First-principles data

* MnOBr in Pmmn: rVV10 net magnetic moment μ 1.3 μB per atom
* Sn₃SeTe₂ in P3̄m1, P-3m1 order with 17% unlike pairs: DFT (PBEsol) cell volume per atom 29 Å³ per atom
* Au₄Zr in I4/m: EAM (force field) lowest q = 0 optical phonon frequency ν_opt (minus sign if imaginary) 65.52 cm-1
* TaLiO₃ in Cmmm: HSE06 hybrid DFT theoretical energy band gap 3.8 eV; vs experiment: TaLiO3 (R3c): band gap = 4.7 eV
* Zr₃MnO₄F₆ in Fm3̄m: PBE+U net magnetic moment μ 0.0 μB per atom
* Nb₉Hf in P4/mmm: r2SCAN meta-GGA theoretical energy band gap 0.0 eV
* Al₄InAs₄Sb in I4̄m2, +2.4% biaxial strain in the (001) plane: r2SCAN meta-GGA cell volume per atom 26 Å³ per atom
* Bi₂Ba₂O₅ in Ima2, -4.5% biaxial strain in the (001) plane: r2SCAN meta-GGA strain energy E_s 37.44 meV atom⁻¹, average in-plane normal stress (+ tensile, − compressive) -6.978 GPa
* Ga₂In₂As₃Sb in Fmm2: HSE06 hybrid DFT theoretical energy band gap 0.4 eV
* Co₈Ta in I4/mmm, no spin: optPBE-vdW theoretical energy band gap 0.0 eV
* La₄SSe₅ in Immm: r2SCAN meta-GGA (remark: doubtful) hole effective mass (harmonic mean over directions) 0.777 mₑ
* TlNO₂ in P3₁21, +1.2% biaxial strain in the (0001) plane: RS-DDH theoretical minimum vertical band gap 3.956 eV